First-principles data

At the r²SCAN level, CaZr4Zn5(110) surface (space group P4/mmm, no. 123) (9.5 Å film) shows a surface energy of 1.47 J/m².

According to r²SCAN+rVV10, the (110) surface of V5Cr3 (space group P4/mmm) (4.1 Å film) (remark: doubtful: it includes the strain energy of another functional's geometry) has a surface energy of 3.31 J/m².

According to GGA-PBEsol, Sr2PdNiAs4(010) surface (space group Amm2, no. 38) (11.1 Å film) has a surface energy of 0.93 J/m².

At the HSE12 level, La4InTe3(100) surface (space group I4/mmm, no. 139) (16.0 Å film) (remark: doubtful: it includes the strain energy of another functional's geometry) shows a surface energy of 0.51 J/m².

According to SG4, PtCu4Ga(11-20) surface (space group P-3m1, no. 164) (8.3 Å film) (remark: doubtful: it includes the strain energy of another functional's geometry) has a surface energy of 1.51 J/m².

At the r²SCAN level, HfGe2BiO8(100) surface (space group I-4m2, no. 119) (3.4 Å film) shows a surface energy of 0.88 J/m².

At the r²SCAN level, the (010) surface of MnP-type IrSi (space group Pnma) (8.1 Å film) shows a surface energy of 2.06 J/m².

At the GGA-PBEsol level, Rh2InP(100) surface (space group Pmmn, no. 59) (5.3 Å film) shows a surface energy of 1.60 J/m².

According to WC, Co4PdNi(11-20) surface (space group P-6m2, no. 187) (3.8 Å film) (remark: doubtful: it includes the strain energy of another functional's geometry) has a surface energy of 2.90 J/m².

According to PET-OMat-S (machine-learned potential), the (001) surface of GdVO3 (space group Pnma) (10.5 Å film) (remark: not the ground state) has a surface energy of 1.29 J/m².

At the GGA-PBEsol level, Bi2SbTe(11-20) surface (space group R-3m, no. 166) (6.9 Å film) shows a surface energy of 0.45 J/m².

According to HSE, NbRu5Al4(101) surface (space group P4/mmm, no. 123) (8.9 Å film) (remark: doubtful: it includes the strain energy of another functional's geometry) has a surface energy of 2.78 J/m².

At the r²SCAN level, Li2RaSiS4(100) surface (space group I-42m, no. 121) (9.9 Å film) shows a surface energy of 0.50 J/m².

According to LDA, MgIn2(10-10) surface (space group P-62m, no. 189) (4.8 Å film) (remark: doubtful: it includes the strain energy of another functional's geometry) has a surface energy of 0.70 J/m².

At the r²SCAN level, CdGa2SnO6(001) surface (space group C2/c, no. 15) (8.3 Å film) shows a surface energy of 1.18 J/m².

At the GGA-PBEsol level, the (10-10) surface of TiNb2C (space group P63/mmc) (13.3 Å film) shows a surface energy of 2.73 J/m².

At the r²SCAN level, CoPd2(001) surface (space group C2/m, no. 12) (17.8 Å film) shows a surface energy of 1.41 J/m².

According to r²SCAN, Ta2Mo2C3(001) surface (space group C2/m, no. 12) (10.4 Å film) has a surface energy of 2.32 J/m².

At the GGA-PBEsol level, the (001) surface of Au6Cu5In (space group P2/m) (13.3 Å film) shows a surface energy of 1.34 J/m².

According to MS0, ordered InP0.25As0.75(11-20) surface (space group R-3m, no. 166) (9.9 Å film) (remark: doubtful: it includes the strain energy of another functional's geometry) has a surface energy of 0.55 J/m².

At the HSE level, the (11-20) surface of NaLiBe2As2 (space group P-3m1) (7.6 Å film) shows a surface energy of 0.63 J/m².

According to BEEF-vdW, Sc2C(10-11) surface (space group R-3m, no. 166) (14.1 Å film) (remark: doubtful: it includes the strain energy of another functional's geometry) has a surface energy of 1.51 J/m².

According to r²SCAN, Ta2NbW3(010) surface (space group Cmmm, no. 65) (13.6 Å film) has a surface energy of 2.98 J/m².

According to r²SCAN, IrRh2Co4(100) surface (space group C2/m, no. 12) (12.7 Å film) (remark: doubtful: it includes the strain energy of another functional's geometry) has a surface energy of 2.27 J/m².